surface reaction CH3CHCH* → CH2CHCH* + H* on the Si-terminated IrSi(011) surface (axes b < a < c) by rev-vdW-DF2 (remark: this method missed its lab check) => forward activation barrier from the adsorbed reactant 0.98 eV
reaction HCOOH* + I* → HCOO* + HI* on the Mo(110) surface by r2SCAN+rVV10//rev-vdW-DF2 (remark: the same calculation in rev-vdW-DF2 missed its lab check; the top lies below the separated reactants or products) => activation barrier with respect to the separately adsorbed reactants 1.41 eV
reaction Ru(C6H6)(chd)(g) + 3 [AlH(CH3)2]2(g) → RuAl6(s) + 2 C6H6(g) + 1/2 H2(g) + 5 CH3(g) + 7 CH4(g), chd: 1,3-cyclohexadiene by r2SCAN+rVV10//rev-vdW-DF2 (remark: this method missed its lab check, putting depositions too far uphill) => electronic reaction energy ΔEr 1.96 eV, reaction Gibbs energy at 200 °C with all gaseous species at partial pressures of 1 bar -4.36 eV, reaction Gibbs energy at 300 °C with all gaseous species at partial pressures of 1 bar -5.61 eV, reaction Gibbs energy at 400 °C with all gaseous species at partial pressures of 1 bar -6.84 eV
methylated amorphous SiO2 with 2.8 Si-CH3/nm² and 1.4 OH/nm² (model of SiOCH), reaction O-H* + HfCp(NMe2)3 → O-Hf(NMe2)3* + CpH (HfCp(NMe2)3 = (cyclopentadienyl)tris(dimethylamido)hafnium), 1.45 nm² cell by rev-vdW-DF2//r2SCAN+rVV10 (remark: not checked against measurements; one patch of a glass that a learned potential made; the slab may have a lower form) => reaction energy to the fully separated products, referenced to the separated reactants -0.76 eV
RuAl (ruthenium monoaluminide) in Pm-3m, under a constant hydrostatic tension of 2 GPa, in tension along [100], other stresses relaxed, stress and strain counted from the hydrostatic state by DFT (r2SCAN) => volumetric strain at a tensile strain of 15% 6.1 %, volumetric strain at a tensile strain of 16.4% 6.6 %, volumetric strain at a tensile strain of 17.5% 6.8 %, volumetric strain at a tensile strain of 18.1% 6.8 %, volumetric strain at a tensile strain of 18.8% 6.7 %, volumetric strain at a tensile strain of 20% 6.7 %
(100) HfF4 with one additional HfF4 unit, reaction Hf(PMe3)* + PMe3(g) → Hf(PMe3)2* at the added Hf atom (originally bonded to 6 F), 1.52 nm² cell by HSE06-D3(BJ)//r2SCAN+rVV10 (remark: not checked against measurements; a state may be metastable) => energy of reaction for ligand uptake -1.28 eV
gas-phase dissociation SiMe3(dmp) → SiMe3 + dmp, dmp: 3-dimethylaminopropyl by r2SCAN-D4//ωB97X-D3(BJ) (remark: not checked against measurements) => dissociation energy at 0 K 3.47 eV
tungstenite (tungsten(IV) sulfide) in P63/mmc, complex of carbon on the sulfur site and a hydrogen interstitial defect (C_S–H_i), 2H polytype, at the measured lattice, charge -1 by DFT (r2SCAN) (remark: such values missed their lab check, which had only other elements) => ΔEB(W 4f) relative to the perfect crystal (initial state, mean of 3 atoms 2.5 Å from the defect centre) -0.75 eV, ΔEB(S 2p) relative to the perfect crystal (initial state, mean of 6 atoms 3.1 Å from the defect centre) -0.51 eV, S 2p XPS binding energy shift from the pristine host (initial-state approximation, one atom 3.3 Å away from the defect center) -0.58 eV, S 2p XPS binding energy shift from the pristine host (initial-state approximation, one atom 3.4 Å away from the defect center) -0.17 eV, ΔEB(S 2p) relative to the perfect crystal (initial state, mean of 2 atoms 3.5 Å from the defect centre) -0.17 eV, W 4f XPS binding energy shift from the pristine host (initial-state approximation, one atom 4.0 Å away from the defect center) -0.47 eV
aqueous reaction of water with the SiCN model cluster Si(OH)3-NHCH3 that breaks the Si–N bond, 3 further explicit waters, in pure water, associative path by DLPNO-CCSD(T)/CBS//B3LYP-D4 plus ωB97M-V/SMD solvation (remark: this method missed its lab check; in ωB97M-V/SMD it lies below a neighboring minimum, so is no barrier from that side) => ΔG at 25 °C from the separated reactants to the first transition state (Si–O bond formation with hydrogen transfer) 57.2 kJ/mol, ΔG(TS2, 2 H transfers) vs. separated reactants at 25 °C 54.3 kJ/mol
gaseous InMe(NH3), name: ammine(methyl)indium by ωB97X-D3(BJ) => In partial atomic charge (Hirshfeld) 0.16 e, sum of Hirshfeld atomic charges over the CH3 ligand -0.32 e, stockholder (Hirshfeld) charge on the ammine group 0.16 e
reaction CCHCH(O)CH2CC* + O* → CCCH2CH(O)CC* + OH* on the W(110) surface by r2SCAN+rVV10//rev-vdW-DF2 (remark: not checked against measurements) => reaction energy with each species adsorbed separately 1.04 eV
the reaction MoH(Cp)* → Mo(Cp)* + H* on β-Mo2N(001) by non-spin-polarized r2SCAN+rVV10//rev-vdW-DF2 in VASP (remark: the same calculation in rev-vdW-DF2 missed its lab check; these minima needn't be the lowest) => forward reaction barrier relative to the local minimum directly before the TS 0.476 eV, reverse Ea from the product-side minimum next to the TS 0.188 eV
gas-phase insertion reaction of SiF2 with ZnCl2 giving Zn(SiClF2)Cl by ωB97X-D3(BJ) => Hirshfeld partial charge on Zn in the reaction product 0.45 e, Hirshfeld partial charge on Si in the reaction product 0.34 e
lutetium-doped wurtzite AlN (8.33% of cation sites), (0001) film at 0% biaxial strain, one quasi-random Al44Lu4N48 cell by r2SCAN+rVV10 => mass density 4.097 g/cc, effective polar phonon wavenumber perpendicular to c 651 cm-1, effective IR-active phonon frequency for E ∥ c 582 cm-1
gaseous AlBr, name: aluminium monobromide by B2GP-PLYP-D3(BJ)//ωB97X-D3(BJ) (remark: not checked against measurements) => E(neutral) − E(anion) with both at the neutral equilibrium geometry 0.11 eV, electron affinity E(optimized neutral) − E(optimized anion) 0.22 eV, VDE of the anion 0.31 eV
InGaZnO4 (indium gallium zinc oxide) in P2/m, complex of gallium on the zinc site and a zinc-site vacancy (Ga_Zn–V_Zn), Ga and Zn ordered in rows, charge 0, spin 1/2, about Cs symmetry, nucleus: Zn with 4 O at 1.96 to 2.02 Å, 4.38 Å from the atom with the most spin by hybrid DFT (HSE06) (remark: this charge is never the stable one) => zinc-67 nuclear quadrupole coupling constant (NQCC) 6.21 MHz, EFG asymmetry parameter η 0.11, net spin within the atom's Voronoi cell 0.002 electrons, d-projected spin magnetization within the atom's PAW sphere 0.002 electrons
4H-carborundum, beryllium on the carbon site (Be_C), on the 2a site with 4 Si neighbours at a mean 1.89 Å by DFT (r2SCAN) (remark: the spin is unsure) => number of unpaired electrons per defect of charge +4 0.0, number of unpaired electrons per defect of charge +3 1, number of unpaired electrons per defect of charge 0 2, number of unpaired electrons per defect of charge -1 1, number of unpaired electrons per defect of charge -2 0.0, local magnetic moment on the Be atom in charge state +3, within its PAW sphere 0.07 μ_B
V–O bond cleavage in VO(OH)2-OVO(OH)2 (a cluster model of V2O5) by HF2⁻ in aqueous solution, 3 further explicit waters, etchant at 1 mol/L, a path on which the metal first binds the new group by ωB97M-V/C-PCM//B3LYP-D4 (remark: this method missed its lab check; the metal has fewer neighbors than in many solids, so may react far more easily than its film; the metal may hold too few waters; ωB97M-V's barriers on metals are below measured ones; forms with a further bridge, which can be much lower, were left out) => overall free-energy barrier ΔG‡ (25 °C, largest climb from the reactants or any earlier minimum) 52.1 kJ/mol, log₁₀(k_TST/s⁻¹) per bond (25 °C, [etchant] = 1 M) 3.7
the transition state of the gas-phase reaction MoO2Br2 + Si(NH2)4 → MoO(NHSi(NH2)3)(OH)Br2, singlet path; second reactant: a molecular model of an amino group; surface modeled: silicon nitride by ωB97X-V (remark: another of the model's groups binds in the highest saddle, which may lie too low) => H···N separation in the bond undergoing cleavage 1.46 Å, H–N Mayer BO (bond being broken) 0.24, incipient Mo–N bond distance 2.19 Å, Mayer bond order of the developing molybdenum–nitrogen bond 0.68, incipient H–O bond distance 1.10 Å, Mayer bond order of the developing hydrogen–oxygen bond 0.64
aqueous half-reaction [MoO2F3(OH)]²⁻ + H⁺ + e⁻ ⇌ [MoOF3(OH)2]²⁻ by PBE0-D3(BJ)/SMD//B3LYP-D4 with no outer waters (remark: the same calculation in ωB97M-V/SMD missed its lab check; the method's mean absolute error on like measurements is 0.38 V) => standard electrode potential relative to the standard hydrogen electrode (SHE) 0.15 V
process TiF2(NH2)(g) + e⁻ → TiF(NH2)(g) + F⁺(g) + 2e⁻ by r2SCAN-D4//ωB97X-D3(BJ) (remark: not checked against measurements) => thermochemical reaction threshold ΔE(0 K) 24.12 eV
CuAl2 (copper dialuminide) in I4/mcm, randomly distributed C interstitials, 2.9 per 100 lattice sites by DFT-PBEsol => typical C–C nearest-neighbor distance 5.36 Å, typical separation of C from its nearest Cu neighbour 2.91 Å, typical separation of C from its nearest Al neighbour 1.95 Å, typical Cu–Cu nearest-neighbor distance 2.42 Å, typical separation of Cu from its nearest Al neighbour 2.53 Å, typical Al–Al nearest-neighbor distance 2.71 Å
HfO2 in non-crystalline form, reaction Hf-O + HF → Hf-F + H-O of one molecule with one Hf-O bond, at one 2.01 Å bond picked as typical, with the attacked Hf bonded to 5 O, and the leaving O to 3 Hf at angles of 104° and 137° to the bond by PBE0-D3(BJ) on r2SCAN+rVV10 geometries (remark: a learned potential made the glass; the molecule splits at another bond first; the attacked bond doesn't fully break) => theoretical Γ-point band gap of the product supercell 6.29 eV
Si substituting for Ru at the metastable form of the coincidence interface of RuAl(110) with O-terminated α-quartz SiO2(0001), one solute atom per 1.26 nm², matched at 10:6 surface cells, rotated by 0°, SiO2 strained by 1.1% and -1% by RPBE (remark: the same calculation in r2SCAN missed its lab check; an idealized interface, with no sites tried inside the SiO2; the partner has distorted; the clean interface may be only metastable; the host has moments that may be an artifact; the interface was relaxed in a higher electronic state; the conductor would break within itself first; the fracture surfaces are metastable; the bare oxygen-rich face may have a lower form) => Rice-Wang change in work of separation per solute atom, solute on the RuAl fracture surface (negative if embrittling) 0.21 eV
gaseous NbF2⁺, triplet, cation of: niobium difluoride by B2GP-PLYP-D3(BJ)//ωB97X-D3(BJ) (remark: the singlet is spin-contaminated, so the true gap is probably about twice this) => ΔE_elec(singlet − triplet) 0.25 eV
tetragonal zirconium oxide, nickel interstitial defect (Ni_i) by DFT (r2SCAN) => nearest-neighbor Ni-O distance (charge state +3) 1.84 Å, nearest-neighbor Ni-O distance (charge state +2) 1.99 Å
Al-doped monoclinic HfO2 (P21/c) with Al on 12.5% of cation sites and charge-compensating vacancies on 3.12% of O sites, stress-free, one quasi-random Hf28Al4O62 cell by r2SCAN+rVV10 => Bader charge of Al (average) 2.59 e, Bader charge of Hf (average) 2.71 e, Bader charge of O (average) -1.39 e
F⁻ formation from gas-phase AlFBr2⁻ by neutral loss of AlBr2 by ωB97M-V//ωB97X-D3(BJ) (remark: not checked against measurements) => fragmentation energy at 0 K 4.48 eV
elementary step CH2NC(CH2)N* + * → CH2CN* + CH2N* on Si-terminated NiSi2(111) by harmonic transition-state theory on optB88-vdW//rev-vdW-DF2 (remark: the same calculation in rev-vdW-DF2 missed its lab check on barriers) => log10(kf/s⁻¹) at 200 °C 8.0, log10(kf/s⁻¹) at 300 °C 9.1, log10(kf/s⁻¹) at 400 °C 9.9, log10 of the site-normalized backward rate constant in s⁻¹ at unit coverages, 300 °C 9.1
complex-formation equilibrium In(C3H2O4)(H2O)4⁺ + C3H2O4²⁻ = In(C3H2O4)2(H2O)2⁻ + 2 H2O in aqueous medium, ligand, in any protonation state: malonate by LC-ωPBE-D3(BJ)/SMD//B3LYP-D4 with no outer waters (remark: the same calculation in ωB97M-V/SMD missed its lab check; the method's mean absolute error on like measurements is 8.8 log units; a structure keeps a stray imaginary mode) => log₁₀ K_bind (25 °C) 18.2
layered hexagonal phase of ZnO with a magnesium cation fraction of 33.3%, constrained to stay flat, clamped to the wurtzite phase's (0001) plane at -1% biaxial strain, one quasi-random Zn32Mg16O48 cell by r2SCAN+rVV10 (remark: not checked against measurements) => energy above the wurtzite film 258.6 meV per formula unit
InGaZnO4 (R3m) with Ge on 25% of the Zn sites (3.1×10²¹ cm⁻³), crystal with Ga and Zn in separate layers, periodic array of neutral dopants, at the undoped r2SCAN lattice, no spin-orbit coupling by DFT (r2SCAN) (remark: not checked against measurements) => v_doped/v_undoped (band velocity at the Fermi surface, supercell folding corrected) 1.07, retained spectral weight (unfolded band, Fermi surface) 77 %, Ge-projected weight of the band at EF 8.7 %, site-projected band weight at the Fermi surface (replaced atom, before doping) 1.9 %